{"formula": "InGaZnO₄ in the amorphous state", "case": "Ga atom (bonded to 4 O; 2.84 Å from the defect) at an O vacancy (charge 0; the missing O was bonded to 1 In and 2 Zn; nearest metals Zn at 1.9 Å, In at 1.9 Å, Zn at 2.3 Å, Ga at 2.8 Å and Ga at 3.0 Å)", "xc": "LAK on r²SCAN geometries", "remark": "such values missed their lab check; a learned potential made the glass", "quadrupole coupling C_Q of ⁷¹Ga [MHz]": 17.2}